r²SCAN, for one domain at 0 K predicts that ferroelectric LiNbO3 has an absolute c-axis piezoelectric strain coefficient d33 of 7.3 pC/N. a symmetry test for piezoelectricity predicts that F3 H2 N1 Zn2 [Pnma, no. 62] has an absolute c-axis piezoelectric strain coefficient d33 of 0.0 pC/N, a largest squared coupling factor of the longitudinal thickness mode of 0.0 %, a highest longitudinal piezoelectric charge constant of 0.0 pC/N, a largest e33 over all crystal orientations of 0.00 C/m2, a maximum e31,f of 0.00 C/m2 and a maximum piezoelectric voltage constant g33 of 0 mV m/N. r²SCAN, for one domain at 0 K predicts that Mo1 O3 [R3c, no. 161] has an absolute c-axis piezoelectric strain coefficient d33 of 7.5 pC/N. r²SCAN, for one domain at 0 K gives La3BS6 [Cmc21] an absolute c-axis piezoelectric strain coefficient d33 of 0.7 pC/N. r²SCAN, for one domain at 0 K predicts that I1 K1 O3 [P1, no. 1] has an absolute c-axis piezoelectric strain coefficient d33 of 22.0 pC/N. PBEsol, for one domain at 0 K predicts that Ba2 La1 O6 V1 [Cmc21, no. 36] has an absolute c-axis piezoelectric strain coefficient d33 of 4.0 pC/N. r²SCAN, for one domain at 0 K predicts that Br1 K1 O3 [R3m, no. 160] has an absolute c-axis piezoelectric strain coefficient d33 of 44.7 pC/N. a symmetry test for piezoelectricity predicts that antifluorite Na2S [Fm-3m, no. 225] has an absolute c-axis piezoelectric strain coefficient d33 of 0.0 pC/N, a largest squared coupling factor of the longitudinal thickness mode of 0.0 %, a highest longitudinal piezoelectric charge constant of 0.0 pC/N, a largest e33 over all crystal orientations of 0.00 C/m2, a maximum piezoelectric voltage constant g33 of 0 mV m/N and a hydrostatic piezoelectric coefficient dh of 0.0 pC/N. r²SCAN+rVV10, for one domain at 0 K predicts that Br2 Hg1 Li2 S1 [Cmc21, no. 36] has an absolute c-axis piezoelectric strain coefficient d33 of 9.1 pC/N. r²SCAN+rVV10, for one domain at 0 K predicts that Na1 O6 Ti2 Tm1 [Pmn21, no. 31] has an absolute c-axis piezoelectric strain coefficient d33 of 5.5 pC/N. r²SCAN+rVV10, for one domain at 0 K predicts that Mg2 Ra1 S4 Sr1 [Cm, no. 8] has an absolute c-axis piezoelectric strain coefficient d33 of 9.3 pC/N. r²SCAN, for one domain at 0 K predicts that Br2 Li1 Na1 [Pmc21, no. 26] has an absolute c-axis piezoelectric strain coefficient d33 of 61.9 pC/N. a symmetry test for piezoelectricity predicts that Al1 Na1 S2 [C2/c, no. 15] has an absolute c-axis piezoelectric strain coefficient d33 of 0.0 pC/N, a largest squared coupling factor of the longitudinal thickness mode of 0.0 %, a highest longitudinal piezoelectric charge constant of 0.0 pC/N, a largest e33 over all crystal orientations of 0.00 C/m2, a maximum e31,f of 0.00 C/m2 and a maximum piezoelectric voltage constant g33 of 0 mV m/N. r²SCAN, for one domain at 0 K gives Cd1 Ge1 Li2 O4 [I-42m, no. 121] an absolute c-axis piezoelectric strain coefficient d33 of 0.0 pC/N. r²SCAN+rVV10, for one domain at 0 K predicts that Cs1 F2 I1 O2 [Pca21, no. 29] has an absolute c-axis piezoelectric strain coefficient d33 of 20.6 pC/N. r²SCAN+rVV10, for one domain at 0 K predicts that Ca1 Ge1 P2 S6 [Pc, no. 7] has an absolute c-axis piezoelectric strain coefficient d33 of 4.8 pC/N.